{"formula": "Mo", "sg": "Im-3m", "case": "randomly placed Nb atoms on Mo sites, 6.0 per 100 lattice sites, atoms at rest, averaged over directions", "xc": "LDA + Kubo-Greenwood on PBEsol geometries", "remark": "the extrapolation to zero broadening is over 20% unsure", "residual resistivity ρ0 [μΩ cm]": 1.8, "ratio of residual resistivity ρ0 to defect content [μΩ cm per % of sites]": 0.30}
{"formula": "intergranular Sn in hcp Ru (Σ7 (0001) twist boundary)", "case": "substituting for Ru, 2.26 solute atoms per nm²", "xc": "LAK + Landauer transport", "remark": "the same calculation in r2SCAN missed its lab check on pure metals' clean boundaries; the solute changed the boundary's structure; may not be converged", "solute-induced increase in specific grain boundary resistance [fΩ m²]": 0.315, "specific resistance (resistance × area) [fΩ m²]": 0.948, "⟨R⟩, average electron reflection probability [%]": 61.6, "areal Landauer conductance [×10¹⁵ S/m²]": 0.6500}
{"formula": "magnesium-containing Σ = 7 (321)[-111] symmetrical tilt boundary in face-centred cubic Cu", "case": "substituting for Cu, 4.18 solute atoms per nm²", "xc": "r2SCAN + Landauer transport", "remark": "this method missed its lab check on pure metals' clean boundaries; the solute changed the boundary's structure; may not be converged", "solute-induced increase in specific grain boundary resistance [fΩ m²]": -0.006, "specific resistance (resistance × area) [fΩ m²]": 0.151, "⟨R⟩, average electron reflection probability [%]": 14.7, "areal Landauer conductance [×10¹⁵ S/m²]": 0.9765}
{"formula": "SiO2(101) surface (α-cristobalite) bearing 4.9 OH/nm² as single silanols", "case": "reaction Fe(CO)5 → Fe(CO)4* + CO (neutral ligand's displacement), 1.63 nm² cell", "xc": "HSE06-D3(BJ)//r2SCAN+rVV10", "remark": "not checked against measurements", "surface reaction barrier from the adsorbed reactant, E_act [eV]": 1.64, "ETS relative to separated reactants [eV]": 1.06, "activation energy of the reverse reaction starting from the adsorbed products [eV]": 0.48, "effective energy barrier including the desorption step (largest climb from any state to any later state) [eV]": 1.64}